Computed values

With DFT-PBEsol, we obtain for BaSr5Ga6 (Cm) a ΔHf of -0.4 eV per atom.
Calculations on ordered Sn0.25Ge0.5Si0.25O2 (Immm) with TM yield a ΔHf of -2.0 eV per atom.
Calculations on Ag2InSn (Amm2) with SG4 yield a ΔHf of 0.0 eV per atom.
With DFT-PBEsol, we obtain for HfNi5 (Cmmm) a ΔHf of -0.3 eV per atom.
With hybrid DFT (HSE06), we obtain for ZrGa2 (P6/mmm) (remark: doubtful: it includes the strain energy of another functional's geometry) a ΔHf of -0.6 eV per atom.
Calculations on AlCo2Ge2 (P-3m1) with rSCAN yield a ΔHf of -0.2 eV per atom.
With PET-MAD-S 1.6 (machine-learned potential), we obtain for C2Ti3Zn (P6_3/mmc) a ΔHf of -0.8 eV per atom.
Calculations on ordered Cd0.75Mg0.25S0.5Se0.5 (R3m) with PET-OMat-S (machine-learned potential) yield a ΔHf of -0.8 eV per atom.